Simulation summary

Task: estimate the a mean-field microkinetic model on r²SCAN+rVV10//rev-vdW-DF2 (worse than guessing on published processes) result for thermal ALD of Rh on Rh(211) from Rh(acetylacetonate)(CO)₂, followed by HCOOH (doses: 10 Pa for 2 s then 100 Pa for 10 s, with 5 s purges, acac: acetylacetonate) (remark: this model missed its lab check; every site acts as a step edge in the model; the precursor already loosens a ligand as it lands; the model has no sink for the precursor's carbon, so any that stays limits growth; the slab's lower magnetic state isn't used; self-limited growth, with solid C favoured).
Answer: net GPC (Rh, 200 °C) 3.5 atoms/nm² and net GPC (Rh, 300 °C) 3.5 atoms/nm²

Q: What does a mean-field microkinetic model on RPBE//rev-vdW-DF2 (worse than guessing on published processes) give for RhSi thermal ALD with sequential Rh(CH₂CHCH₂)(CO)₂, SiHCl₃ and H₂ pulses on Si-terminated RhSi(011) (MnP-type cell with b < a < c) (doses: 10 Pa for 2 s then 100 Pa for 10 s then 100 Pa for 10 s, with 5 s purges) (remark: this model missed its lab check; growth from the precursor alone may be false; the model has no sink for the precursor's carbon, so any that stays limits growth; no growth of RhSi; that may be false, as this functional puts deposition too far uphill; not yet steady)?
A: The net GPC (Rh, 100 °C) is 0.027 atoms/nm² and the net GPC (Si, 100 °C) is 0.00 atoms/nm².